Calculated properties

compound	space group	theory	formation energy per atom [eV atom⁻¹]
K₂BaSnSe₄	I4̄2m	DFT (r2SCAN)	-1.39
Li4Ti4NbVF30	I41/a	r²SCAN+rVV10	-3.42